DFT results

According to r²SCAN, Sb-121 Moessbauer spectrometry of Li₃YbSb₂ in P3̄m1 has an isomer shift against InSb (Sb) of 1.34 mm/s, a quadrupole coupling (Sb) of -2.75 mm/s, a field gradient Vzz (Sb) of 6.27 ×10²¹ V/m² and a field gradient's asymmetry (Sb) of 0.01.